Computed values

Q: What does ωB97M-V//r2SCAN+rVV10 give for the reaction O-Mn(C5H5)* + H2S → O-Mn(SH)* + CpH (co-reactant's ligand exchange; following O-H* + MnCp2 → O-Mn(C5H5)* + CpH; the grafted Mn is bonded to one O and one OH of the surface) on α-cristobalite SiO2(101) terminated by 4.9 non-geminal single silanol groups per nm² (cell cross-section 1.63 nm² parallel to the surface) (remark: not checked against measurements; the reference surface isn't in its lowest form; the reference surface relaxed to a lower form)?
A: The adsorption energy of the reactant before it reacts (negative values mean binding) is -0.53 eV, the overall reaction energy, from separated reactants to separated products is -0.06 eV, the E_rxn with the gaseous product still adsorbed, relative to the separated reactants is -0.87 eV and the energy of desorption of the gaseous product is 0.81 eV.

Q: What does RPBE//r2SCAN+rVV10 give for the reaction PH2C(CH3)3(g) → PH2* + C(CH3)3* (dissociative adsorption) at the two atoms of one dimer (bare Si and bare Si) on otherwise H-passivated Si(001)-2×1 surface (cell cross-section 2.36 nm² parallel to the surface) (remark: not checked against measurements)?
A: The adsorption energy of the reactant before it reacts (negative values mean binding) is -0.59 eV and the E(product) − E(separated reactants) is -1.52 eV.